With HSE06, we obtain for cubic BaCaMgMoO$_6$ [F$\bar{4}$3m] (remark: doubtful: the cell and its end members may not have kept one structure) an energy of mixing from Ba2MgMoO6 and Ca2MgMoO6 in the Fm-3m structure of 17.78 meV/atom.